Calculated properties

| crystal | space group | system | theory | remark | result |
|---|---|---|---|---|---|
| zirconium disilicide (ZrSi₂) | Cmcm, No. 63 | Al_Zr | r²SCAN | not checked against measurements | formation energy relative to the most stable Al site in the extreme Zr-rich limit, where a native defect has zero formation energy 4.48 eV; formation energy relative to the most stable Al site in the extreme Si-rich limit, where a native defect has zero formation energy 0.00 eV; formation energy relative to the most stable Al site, at the midpoint of the chemical potential range 2.13 eV |
| freestanding ZrO₂ membrane with (100) faces and 2 cation layers, derived from the monoclinic P21/c polymorph | - | nothing adsorbed on either face | r²SCAN+rVV10 | not checked against measurements | cation interlayer distance d_1,2, counted from the surface and averaged over the two sides of the slab 2.117 Å |
| pristine β-Si₃N₄(0001) | - | band of the twist of CH2 bonded to C and N (the lower in wavenumber of 2 such; one mode per cell) at the reacting site after the step Hf(NEtMe)4 → Hf(NEtMe)3* + NEtMe*, simulation cell of 1.5 nm² | r²SCAN+rVV10 | not checked against measurements; the product may have lower forms | I_IR per cell (E ⊥ surface) 0.3 km/mol |
| Zr + In system (two neutral atoms in free space) | - | classical trajectories on the repulsive branch of the lowest potential curve found, at the stated c.m. energy | scalar-relativistic CCSD(T) | not checked against measurements; less sure, as one determinant describes the pair poorly | momentum transfer cross-section σ_mt at a collision energy of 100 eV 5.28 Å² |
| Ru(0001) (clean surface) | - | reaction Ru(dmbd)(CO)3 → Ru(dmbd)(CO)2* + CO* (Ru(dmbd)(CO)3 = tricarbonyl(2,3-dimethylbutadiene)ruthenium) at a full inhibitor layer of aniline (bound by aniline → C6H6N* + ½ H2; 1.9 per nm²), 1.57 nm² slab cell, gas phase at 10 Pa | transition-state theory on optB88-vdW//r²SCAN+rVV10 | not checked against measurements; from a constrained structure, not a true saddle; the rate leaves out the wait in a deeper state, so may be far too fast; the top may be a constrained point on the way into the layer; with estimated vibrations | log10 of the net turnover frequency in s⁻¹ at 150 °C, neglecting competing reactions 2.3; log10 of the net turnover frequency in s⁻¹ at 250 °C, neglecting competing reactions 1.4; log10 of the net turnover frequency in s⁻¹ at 350 °C, neglecting competing reactions 0.8 |
| SiH₂I₂ bound to the Si-terminated (210) face of HfSi (unit cell with b < c < a) | - | - | rev-vdW-DF2 | some starts fell apart, so it may be short-lived | change in zero-point energy upon adsorption -0.03 eV; net charge of the adsorbed species by Bader analysis -0.82 e; adsorbate-induced work function change, one adsorbate per 1.07 nm² 0.37 eV; highest harmonic wavenumber of the adsorbate 1395 cm^-1 |
| a-InGaZnO₄ (low density, 5.53 g/cc) | - | In atom (neighbours O at 2.09, 2.15, 2.16 and 2.16 Å; nearest metal Zn at 2.91 Å; 1.85 Å from the defect) with the most spin in its sphere at an O vacancy (charge +1; the missing O was bonded to 3 In and 1 Zn; nearest metals In at 1.9 Å, Zn at 2.2 Å, In at 2.5 Å, In at 2.8 Å and In at 2.9 Å) | HSE06 on r²SCAN geometries | not checked against measurements; a learned potential made the glass; this method's Ga and In couplings were 30 to 70% too small in two measured radicals; the isotropic part lacks core polarization; this form is never the stable one in HSE06 | Fermi contact term for ¹¹⁵In 2640 MHz; principal value of A(¹¹⁵In) with the smallest magnitude 2565 MHz; ¹¹⁵In hyperfine interaction along the principal axis of second-strongest coupling 2569 MHz; ¹¹⁵In hyperfine coupling tensor principal component (largest in magnitude) 2787 MHz |
| aqueous Si–H oxidation of SiHF₂-H with HO₂⁻ as the oxidizing agent | - | stepwise oxidative pathway, 1 M etchant, 3 added explicit waters | ωB97M-V/SMD//B3LYP-D4 | this method missed its lab check; no saddle was found, so a constrained structure stands in for it | electronic energy of the first transition structure (Si–O formation accompanied by H transfer) measured from the reactants at infinite separation -16.6 kJ mol⁻¹ |
| half-Heusler ZrNiBi | - | - | PBEsol + Boltzmann transport with electron-phonon scattering | the same calculation in r2SCAN missed its lab check | ρ_ph(295 K) 49.7 uOhm cm; EMFP at 295 K (ρλ product / phonon-limited resistivity) 2.54 nm |
| gas-phase reaction Hf(N(CH3)2)3Cp + SiH3NHSiH3 → Hf(N(SiH3)2)(N(CH3)2)3 + CpH | - | second reactant: a molecular model of an imide bridge; surface modeled: silicon nitride | ωB97M-V//ωB97X-D3(BJ) | - | Eckart transmission coefficient for the highest-energy transition state at 100 °C 3; Eckart transmission coefficient for the highest-energy transition state at 200 °C 1.9; Eckart transmission coefficient for the highest-energy transition state at 300 °C 1.5; Eckart transmission coefficient for the highest-energy transition state at 400 °C 1.4 |
| gaseous GeH(NH2)2⁻ | - | singlet, anion of: diamidohydridogermanium | ωB97X-D3(BJ) | - | Hirshfeld charge on Ge -0.16 e; Hirshfeld charge on the terminal H atom bonded to the central Ge -0.17 e; net charge of each amido ligand from Hirshfeld population analysis -0.34 e |
| amorphous In-Ga-Zn oxide (In:Ga:Zn = 3:1:2) | - | Ga atom (bonded to 4 O; 3.89 Å from the defect) at interstitial H (charge -1; as a hydroxyl; nearest metals Ga at 2.4 Å, In at 2.6 Å, In at 2.7 Å, Zn at 3.3 Å and In at 3.6 Å) | r²SCAN | not checked against measurements; a learned potential made the glass; it may ionize in a larger cell; metals trap two of the electrons, and in HSE06 such forms are almost never as stable as charge +1; without the cell's charged background, about 0.2 eV higher per unit of positive charge; with the core hole its sign may differ | initial-state ΔBE(Ga 1s) vs. the Ga mean in the defect-free film 0.08 eV; Ga 1s binding energy shift without final-state effects, relative to the same atom in the absence of the defect -0.03 eV |
| amorphous Ga2O3 | - | Ga atom (with a share of the trapped electrons; neighbours O at 1.87, 1.87 and 1.88 Å; nearest metal Ga at 2.38 Å; 4.71 Å from the defect) at interstitial H (charge -1; as a hydroxyl; nearest metals Ga at 2.4 Å, Ga at 2.4 Å, Ga at 2.8 Å, Ga at 3.0 Å and Ga at 3.3 Å) | LAK ΔSCF on r²SCAN geometries | not checked against measurements; a learned potential made the glass; metals trap two of the electrons, and in HSE06 such forms are almost never as stable as charge +1; includes a lasting rearrangement of the glass; without the cell's charged background, about 0.2 eV higher per unit of positive charge | Ga 2p core-level binding energy shift relative to the Ga average in the defect-free film -0.68 eV |
| scandium trialuminide (Al₃Sc) | Pm-3m, No. 221 | free-standing [110] nanowire (d = 0.95 nm), Al₁₈Sc₆ per period, 24 atoms in total | RPBE on rescaled r²SCAN geometries | not checked against measurements | formation energy per atom relative to the parent bulk crystal at 0 K 0.606 eV/atom; excess energy per unit nominal surface area at 0 K 1.32 J/m2 |
| amorphous phase of In-Ga-Zn-O with 2:1:1 cation stoichiometry | - | 13 O atoms (those within 4 Å of the defect) at interstitial H (charge -1; as H on metal; nearest metals In at 1.8 Å, Ga at 2.4 Å, In at 2.6 Å, In at 3.2 Å and Zn at 3.4 Å) | r²SCAN | not checked against measurements; a learned potential made the glass; usually not the lowest form at this charge; includes a lasting rearrangement of the glass; without the cell's charged background, about 0.2 eV higher per unit of positive charge | average initial-state O 1s BE shift vs. the same atoms in the defect-free cell 0.01 eV |
| oxygen vacancy with incorporated nitrogen near the interface between amorphous Al₂O₃ and the amorphous InGa₃Zn₂O₈ beneath it | - | 0.7 angstroms inside the Al₂O₃ (amorphous) from interface 1 | HISS | one site in one model; not checked against measurements | energy required to remove the N atom to a free neutral atom at fixed defect charge 0 6.35 eV |
| diamond (carbon) | - | Feᵢ, uncharged, 2 unpaired e⁻ | r²SCAN | - | d_NN(Fe–C) 1.73 Å; bond-stretching force constant k between Fe and its nearest C neighbor 29.3 eV/Å²; d(Fe–C) for the 2nd–3rd nearest C atoms 1.79 Å; radial force constant k_r between Fe and each of the 2nd to 3rd closest neighbouring C atoms 22.1 eV/Å²; Fe–C distance (4th to 6th nearest C atoms) 1.84 Å; Fe–C stretching force constant for the 4th to 6th nearest C atoms 17.2 eV/Å² |
| aqueous-phase conversion of [Si(C₆H₆O₇)(OH)₃]⁻ to [Si(C₆H₅O₇)(OH)₃]²⁻ with release of H⁺ | - | ligand, in any protonation state: citrate | PBE0-D3(BJ)/SMD//B3LYP-D4 with no outer waters and a literature proton hydration energy | the same calculation in ωB97M-V/SMD missed its lab check; the method's mean absolute error on like measurements is 4.1 log units | pKa (25 °C) 7.4 |
| Al-doped rutile TiO₂ with 2 Al replacing Ti and 1 O vacancy per 8 formula units | - | lowest arrangement found, (101) film strained 50% of the way to the lattice of IrO2, space group P1, the ideal rutile cell's axes, single domain at 0 K and fixed strain | DFT-LDA | the same calculation in r2SCAN+rVV10 missed its lab check; r2SCAN+rVV10 missed a lab check of how strain shifts anatase's soft mode; undoped rutile TiO2 comes out much too soft | field-induced polarization perpendicular to the film at 1 MV/cm, for the softer field polarity 5.19 μC/cm2; capacitive energy density at 1 MV/cm (E ⊥ film plane, softer bias direction) 2.59 J/cm³ |
| polar o-phase (Pca21) HfO₂ (100) film with 2 layers of metal ions and vacuum on both sides | - | bulk P ∥ c, clean slab | r²SCAN+rVV10 | not checked against measurements; the film left that phase as it relaxed, and what it became depends on the search | surface excess energy per unit area relative to the parent crystal, averaged over both sides 1.733 J/m2; energy above the bulk monoclinic (P21/c) polymorph 1411.3 meV per cation; absolute vacuum-level difference between the two surfaces 0.00 eV |
| Te + Pt system (two neutral atoms in free space) | - | pair energy minus the sum of the isolated-atom energies, lowest state found | scalar-relativistic PBE0 | not checked against measurements | pair potential V(r) at r = 0.9 Å 515.0 eV; pair potential V(r) at r = 1 Å 325.7 eV; pair potential V(r) at r = 1.1 Å 208.7 eV |
| He + Li system (two neutral atoms in free space) | - | pair energy minus the sum of the isolated-atom energies, lowest state found | scalar-relativistic PBE0 | not checked against measurements | pair potential V(r) at r = 0.25 Å 137.5 eV; pair potential V(r) at r = 0.3 Å 101.6 eV; pair potential V(r) at r = 0.35 Å 77.32 eV; pair potential V(r) at r = 0.4 Å 59.83 eV; pair potential V(r) at r = 0.45 Å 46.68 eV; pair potential V(r) at r = 0.5 Å 36.55 eV |
| Mo(110) (clean surface) | - | reaction SiMe3(NEt2) → C7H18NSi* + H* (by C-H scission; SiMe3(NEt2) = (diethylamino)trimethylsilane), 1.12 nm² slab cell, gas phase at 10 Pa | transition-state theory on optB88-vdW//r²SCAN+rVV10 | r2SCAN+rVV10 missed its lab check on sticking probabilities | Arrhenius activation energy E_a with the adsorbed state as initial state, T = 250 °C 0.34 eV; log10(k/s⁻¹) from the adsorbed state at 250 °C 9.5; log10 of the reverse rate constant in s⁻¹ at 250 °C 4.3; log10 γ (γ = reaction probability per collision) at 250 °C -0.2 |
| adsorbate-free Pt(111) | - | one impact of a neutral 4 eV Xe atom, incidence angle 45° from the surface normal, impact parameters 1.09 and 1.00 Å to two top-layer Pt atoms, slab at 0 K, at peak force on the projectile | r²SCAN | not checked against measurements; one trajectory, not a mean | E_pot − E_pot(slab at rest, projectile at ∞) 1.82 eV |
| V_O+NH near the interface of amorphous Al₂O₃ on amorphous InGaZnO₄ | - | 2.0 angstroms inside the Al₂O₃ (amorphous) from interface 1 | HISS | one site in one model; includes a wider rearrangement of the stack; the same calculation in HSE06 missed its lab check | ε(+3/+2) − E_VBM, a-InGaZnO₄ 1.80 eV; ε(+2/0) − E_VBM, a-InGaZnO₄ 2.23 eV |
| amorphous phase of In-Ga-Zn-O with 1:1:4 cation stoichiometry | - | Zn atom (bonded to 4 O; 3.65 Å from the defect) at interstitial H (charge -1; as H on metal; nearest metals In at 1.8 Å, In at 2.0 Å, Zn at 3.0 Å, Zn at 3.0 Å and Zn at 3.2 Å) | HSE06 on r²SCAN geometries | such values missed their lab check; a learned potential made the glass; usually not the lowest form at this charge; includes a lasting rearrangement of the glass | ⁶⁷Zn C_Q -24.8 MHz |
| amorphous phase of In-Ga-Zn-O with 2:1:2 cation stoichiometry | - | O atom (bonded to 2 In and 2 Zn; to 1 In and 2 Zn without the defect; 2.83 Å from the defect) at an O vacancy holding one H (charge -1; as H on metal; the missing O was bonded to 2 In and 2 Zn; nearest metals In at 2.2 Å, In at 2.2 Å, Zn at 2.5 Å, Zn at 2.9 Å and Zn at 3.0 Å) | LAK on r²SCAN geometries | such values missed their lab check; a learned potential made the glass; it may ionize in a larger cell; metals trap two of the electrons, and in HSE06 such forms are almost never as stable as charge +1; includes a lasting rearrangement of the glass | NQCC C_Q for ¹⁷O -1.72 MHz |
| alpha-aluminum(III) oxide | - | Cᵢ, charge +1, spin 1/2, about C1 symmetry, nucleus: Al with 5 O at 1.80 to 2.06 Å and 1 C at 1.86 Å, 1.86 Å from the atom with the most spin | HSE | this charge is never the stable one | e²qQ/h of ²⁷Al -19.4 MHz; quadrupolar asymmetry parameter η_Q 0.39; net spin within the atom's Voronoi cell 0.007 electrons; s-projected spin magnetization within the atom's PAW sphere -0.003 electrons; p-orbital spin population in the atom's PAW sphere -0.002 electrons; d-orbital spin population in the atom's PAW sphere 0.004 electrons |
| methylated amorphous SiO2 (a model of SiOCH), with 2.8 Si-CH3 and 1.4 OH per nm² | - | reaction O-H* + Mo(NMe2)4 → O-Mo(NMe2)3* + HNMe2 (Mo(NMe2)4 = tetrakis(dimethylamido)molybdenum), 1.45 nm² cell | rev-vdW-DF2//r²SCAN+rVV10 | r2SCAN+rVV10 missed its lab check on barriers; one patch of a glass that a learned potential made; the slab may have a lower form | activation barrier relative to the adsorbed state 0.12 eV; transition-state energy relative to the separated reactants -0.73 eV |
| gas-phase reaction Cu(nacnac)(thf) → Cu(nacnac) + THF | - | nacnac: N,N'-dimethyl-2,4-pentanediiminato, thf: tetrahydrofuran | a collision-limit estimate on PBE0-D3(BJ) | not checked against measurements; at the collision or kT/h limit | maximum possible log10 k∞ at 200 °C, k∞ in s⁻¹ 13.0 |
| non-crystalline TiO₂ with 4.1 surface OH groups per square nanometer | - | reaction O-H* + MoF6 → O-MoF5* + HF (with that O pulled off the surface in the product's settled form), supercell area of 1.46 nm² | HSE06-D3(BJ)//r²SCAN+rVV10 | r2SCAN+rVV10 missed its lab check on barriers; a higher saddle may lie on the way; an unconfirmed saddle; one patch of a glass that a learned potential made | activation barrier relative to the adsorbed state 0.65 eV; transition-state energy relative to the separated reactants -0.21 eV |
| Ir(111)-(2×2) with 0.25 ML of O in fcc sites | - | surface O atom (bonded to Ir, and to Si of the adsorbate; 0.8 Å above the adsorbate-free surface's top heavy atom) beside intact adsorbed SiF2, adsorbed at a surface density of 0.98 × 10¹⁴ per cm² | PBEsol ΔSCF on r²SCAN+rVV10 geometries | its lab check passed, but had no case like this; a bond of the surface opens | O 1s BE (vs. E_F, one-point calibration to experiment) 529.16 eV |